Computed values

hydroxylated α-cristobalite SiO<sub>2</sub>(101) (single silanols, 4.9 OH/nm²), C atom (in C9H16HfN2; bonded to H, 2 C and Hf; one of 5 alike) of the adsorbed product of the step O-Hf(C5H5)(NMe2)2* + H → O-Hf(C5H5)(NMe2)(NMeCH2)* + H2 (earlier: HfCp(NMe2)3 binds at O-H and loses NMe2 as HNMe2), coverage 0.61 per nm² / HSE06 ΔSCF on r2SCAN+rVV10 geometries (remark: its lab check passed, but had no case like this; the product may have lower forms) / C 1s binding energy (referenced to the vacuum level of the adsorbate-free surface, calibrated to one measured line) 290.28 eV
adlayer of PF<sub>3</sub> on the Si termination of Mo<sub>3</sub>Si(110), 1.35 nm² cell / optB88-vdW//rev-vdW-DF2 (remark: not checked against measurements) / E<sub>ads</sub> per adsorbate at 0.7 nm⁻² (average, negative = bound) -1.43 eV / E<sub>ads</sub> per adsorbate at 1.5 nm⁻² (average, negative = bound) -1.43 eV / E<sub>ads</sub> per adsorbate at 2.2 nm⁻² (average, negative = bound) -1.43 eV / E<sub>ads</sub> per adsorbate at 3.0 nm⁻² (average, negative = bound) -1.40 eV / E<sub>ads</sub> per adsorbate at 3.7 nm⁻² (average, negative = bound) -1.36 eV / E<sub>ads</sub> per adsorbate at 4.4 nm⁻² (average, negative = bound) -1.31 eV
Cu_Si in NiSi(010) (Ni/Si-terminated, site depth 3.3 Å), axes b < a < c / rev-vdW-DF2 (remark: this method missed its lab check on pure metals) / energy to replace one silicon atom with copper using the elemental solids as reservoirs 1.17 eV / ΔE<sub>seg</sub> (this site minus the equivalent site at 5.0 Å depth) -0.08 eV
free-standing monolayer 2H-MoTe2 / dielectric-dependent range-separated hybrid r2SCAN (remark: such values missed their lab check) / vacuum-referenced valence band maximum -5.40 eV